[GGA-PBE] YInV₂O₈ (I-4) (remark: doubtful: it includes the strain energy of another functional's geometry): energy of mixing ΔE_mix (reference states: YVO₄ and InVO₄, both in space group I41/a) = 5.380 meV/atom